According to r2SCAN, YCu9Sn2 (#127) has an imaginary part of the interband dielectric function at 0.5 eV of 100, an imaginary part of the interband dielectric function at 0.75 eV of 80, an imaginary part of the interband dielectric function at 1 eV of 64, an imaginary part of the interband dielectric function at 1.25 eV of 39, an imaginary part of the interband dielectric function at 1.5 eV of 35 and an imaginary part of the interband dielectric function at 2 eV of 24.
At the r2SCAN level, Rh3Zn2Ga (#164) shows an imaginary part of the interband dielectric function at 0.5 eV of 24, an imaginary part of the interband dielectric function at 0.75 eV of 15, an imaginary part of the interband dielectric function at 1 eV of 13, an imaginary part of the interband dielectric function at 1.25 eV of 12, an imaginary part of the interband dielectric function at 1.5 eV of 12 and an imaginary part of the interband dielectric function at 2 eV of 14.